Simulation summary

| compound | space group | system | functional | remark | quadrupolar coupling constant C_Q of ⁵⁹Co [MHz] |
|---|---|---|---|---|---|
| 4H-silicon carbide | - | Co(i), 4H polytype, charge +1, spin 1, about C3v symmetry, nucleus: Co with 6 C at 2.12 to 2.29 Å and 6 Si at 2.12 to 2.53 Å, part of the defect and with the most spin | DD-PBE0 on HSE06 geometries | not checked against measurements | -6.85 |
| monoclinic IGZO | #10 | Co(Ga), Ga and Zn ordered in rows, charge +1, spin 3/2, about Cs symmetry, nucleus: Co with 5 O at 1.84 to 1.96 Å, part of the defect and with the most spin | r2SCAN on HSE06 geometries | not checked against measurements; the ground state is unsure; the sign means little, as η is near 1 | 99.4 |